First-principles data

formula & symmetry & case & theory & distance from the Fe atom to its nearest neighbour, P (charge +2) [Å] & distance from the Fe atom to its nearest neighbour, P (charge +1) [Å] \\
\hline
zinc-blende InP & F-43m & interstitial Fe & r2SCAN+rVV10 & 2.45 & 2.42 \\